We ran r²SCAN on Co₄PtNi [P6/mmm] and found that its electronic density of states near the Fermi level (within about 0.4 eV) is 0.777 states/eV per atom, its spin polarisation near the Fermi level is -68.80 % and its maximum local spin moment is 2.093 μ_B. We ran r²SCAN on Pt₃Au [Pm-3m] and found that its V/N is 15.8 A^3/atom. When HfWSi [Pnma] is calculated with r2SCAN+rVV10, the E_form is -0.67 eV atom⁻¹. When TiIrRh [P2/m] (superlattice, 1/1 stacking) is calculated with HSE, the theoretical band gap is 0.00 eV. We ran LDA on BaMg2Sb2 [I4/mmm] and found that its strong-absorption onset (α = 10 μm⁻¹) is 1.471 eV, its optical reflectivity at a wavelength of 589 nm is 43.07 %, its n(589 nm) is 4.270, its imaginary part of the refractive index at 589 nm is 1.492, its n(193 nm) is 0.721 and its imaginary part of the refractive index at 193 nm is 2.036. We ran MS2 on L11 PtAg [R-3m] and found that its E_form is -0.03 eV atom⁻¹. We ran PBEsol+DMFT on Ca₂PtRhSi₂ [P-4m2] (superlattice, 1/1 stacking) and found that its largest long-lived d-shell local moment in the paramagnetic state is 0.050 μ_B, its largest unscreened (instantaneous) d-shell local moment is 1.144 μ_B and its quasiparticle mass renormalisation is 1.023. When ordered Zr₀.₅Ti₀.₅MoMgC [P3m1] (superlattice, 1/1 stacking) is calculated with r²SCAN, the E_form is -0.29 eV atom⁻¹.